gas-phase reaction ZrI(OMe)3 → ZrI(OMe)2 + OMe by ωB97M-V//PBE0-D3(BJ) in PySCF (remark: not checked against measurements) → bond dissociation enthalpy at 298 K 469.9 kJ/mol
gas-phase reaction MgCl(NMe2) → MgCl + NMe2 by r2SCAN-D4//PBE0-D3(BJ) (remark: not checked against measurements) → bond dissociation enthalpy at 298 K 248.8 kJ/mol